Simulation summary

Calculations on ZnV4C2S (11-20) in No. 187 (t_film = 7.5 Å) with N12 yield a workfunction of 3.80 eV.

Calculations on the (110) surface of Zr2MoAu in P4/mmm (9.6 Å film) with HSE06 hybrid DFT yield a workfunction of 4.13 eV.

With vdW-DF3-opt2, we obtain for AlZnSrBa (11-20) in No. 160 (t_film = 8.9 Å) a workfunction of 3.04 eV.

With DFT (PBEsol), we obtain for a (110) film of Ta2WCu (about 9 Å thick, with Pt for the outermost Cu) a workfunction of 4.91 eV.

Calculations on AlGa2Ni4Y (11-20) in No. 166 (t_film = 6.0 Å) with HSE06 hybrid DFT yield a workfunction of 4.44 eV.

Calculations on the (101) surface of MgTi in P4/nmm (13.7 Å film) with r2SCAN+rVV10 yield a workfunction of 3.67 eV.

With r2SCAN meta-GGA, we obtain for CuMgBa (100) in No. 129 (t_film = 10.8 Å) a workfunction of 2.85 eV.

Calculations on Ni2PdFe2 (100) in No. 127 (t_film = 10.1 Å) with TASK yield a workfunction of 3.82 eV.

With rev-vdW-DF2, we obtain for Pt3Nb2 (001) in No. 71 (t_film = 14.2 Å) a workfunction of 5.48 eV.

Calculations on the (010) surface of CaNiAl in Pbcm (3.7 Å film) with DFT (PBEsol) yield a workfunction of 2.52 eV.

With DFT (PBEsol), we obtain for CuCoSr2P2 (11-20) in No. 187 (t_film = 5.9 Å) a workfunction of 3.11 eV.

With DFT (PBEsol), we obtain for the (110) surface of CoPd2 in Immm (10.9 Å film) a workfunction of 5.13 eV.

Calculations on Cu3Au-type SnPt3 (311) (t_film = 3.6 Å) with r2SCAN+D3(BJ)-ATM+SOC yield a workfunction of 4.94 eV.

With DFT (PBEsol), we obtain for the (11-20) surface of Ta3W3Mo in R3m (4.5 Å film) a workfunction of 4.63 eV.

With HSE12s, we obtain for the (10-10) surface of Ti2Pt3Cu3 in R32 (10.1 Å film) a workfunction of 4.34 eV.

Calculations on Mo8V3 (100) in No. 12 (t_film = 14.1 Å) with HSE06 hybrid DFT yield a workfunction of 4.33 eV.